Simulation summary

According to optB88-vdW//rev-vdW-DF2, AlH(CH₂CHCH₂)* dissociation into AlH* and CH₂CHCH₂* on the Al/Rh-terminated RhAl(110) surface (remark: this method puts whole depositions too far uphill) has a reaction energy with each species adsorbed separately of -0.03 eV.
At the ωB97M-V//ωB97X-D3(BJ) level, the gas-phase dissociation TiCpF⁺ → TiF⁺ + Cp (remark: not checked against measurements; unsure, as CCSD(T) disagrees) shows a dissociation energy at 0 K of 4.79 eV.
At the DFT (r2SCAN) level, an O atom (neighbours Zn at 1.89 Å (which has 3 O), Zn at 1.99 Å (4 O), In at 2.16 Å (4 O), In at 2.28 Å (6 O); 2.69 Å from the defect) at an O vacancy (charge 0; the missing O was bonded to 2 In and 2 Zn; nearest metals Zn at 1.6 Å, In at 1.9 Å, In at 2.2 Å, Zn at 2.4 Å and In at 3.5 Å) in a-InGaZnO (In:Ga:Zn = 2:1:1) (remark: such values missed their lab check; a learned potential made the glass) shows an oxygen-17 quadrupolar coupling C_Q of 2.06 MHz and a quadrupolar asymmetry parameter η_Q of 0.48.
At the r2SCAN+rVV10 level, Al₀.₆₇Sc₀.₃₃N (wurtzite), Y content 8.33% of cation sites ((0001) film with ε_xx = ε_yy = +3% in the film plane, one Al₂₈Sc₁₆Y₄N₄₈ SQS supercell, all dipoles reversed together via the layered hexagonal structure) shows a volume per cation site at the transition state of 22.59 Å^3, a c/a ratio at the transition state of 1.297 and a computed bandgap (at the transition state) of 1.51 eV.
At the B2GP-PLYP-D3(BJ)//ωB97X-D3(BJ) level, the gas-phase dissociative ionization e⁻ + Ir(CO)(CNMe) → Ir(CO)⁺ + CNMe + 2 e⁻ (CNMe: methyl isocyanide) (remark: not checked against measurements) shows a thermodynamic threshold (T = 0 K) of 11.20 eV.
According to DFT (PBEsol), polar orthorhombic (Pca21) HfO₂ with Sr on 3.12% of the cation sites and compensating vacancies on 1.56% of the O sites (no applied stress, one quasirandom Hf₃₁SrO₆₃ supercell, single-domain homogeneous reversal, Pbcm-mediated, O crossing from one side of the cation planes to the other) (remark: the same calculation in r2SCAN+rVV10 missed its lab check; real films switch at far lower fields) has an intrinsic coercive field from the maximum slope of the switching path, forward of 18.3 MV/cm and an intrinsic coercive field from max. dE/dP along the path, backward switching of 18.4 MV/cm.
At the DFT-LDA level, tetragonal (P42/nmc) Hf₀.₂₅Zr₀.₇₅O₂ doped with 6.25 at.% Ge (cation basis) (no applied stress, one SQS realization with cell contents Zr₂₃Hf₇Ge₂O₆₄) (remark: the same calculation in r2SCAN+rVV10 missed its lab check) shows an energy difference from the polar Pca2_1 phase, E − E(Pca2_1) of -19.7 meV per formula unit.
At the DFT (PBEsol) level, fcc Ca in Fm-3m (remark: not checked against measurements) shows a squared free-carrier (Drude) plasma energy of 17.0 eV².
According to RPBE//rev-vdW-DF2, bond scission in SiCl₃N(CH₃)₂* yielding SiCl₂N(CH₃)₂* + Cl* on hexagonal MoSi₂(10-11) terminated by Si atoms (remark: the saddle is mainly another motion than the bond's breaking) has an apparent activation energy relative to the gas-phase reactant of 1.56 eV.
At the r2SCAN + Landauer transport level, the Σ53 (6-41)[11-2] symmetric tilt grain boundary in CsCl-type RuAl (remark: this method missed its lab check on pure metals' clean boundaries) shows an area-normalized resistance of 1.18 fΩ m², an average probability of electron reflection of 61.6 % and a Landauer conductance divided by cross-sectional area of 0.5217 ×10¹⁵ S/m².
At the ωB97X-D3(BJ) level, gaseous Co(CO)(NO)(NCMe) (name: (acetonitrile)(carbonyl)(nitrosyl)cobalt) shows an E_ZPE of 1.688 eV.
According to rev-vdW-DF2, solid Sb4O6 (SMILES [O]1[Sb]2[O][Sb]3[O][Sb]1[O][Sb]([O]2)[O]3) (molecular crystal, space group Fd-3m, 2 formula units per primitive cell) (remark: this method missed its lab check on differences between like compounds; this functional's sublimation energies depend on the pseudopotentials) has a ΔE_sub (static, no vibrations) of 215.6 kJ/mol, a ΔH_subl at T = 298 K of 212.3 kJ/mol, an E_coh (relative to isolated molecules at the in-crystal geometry) of 238.8 kJ/mol and a molecular relaxation energy (gas-phase minimum minus isolated molecule at its crystal geometry) of -23.1 kJ/mol.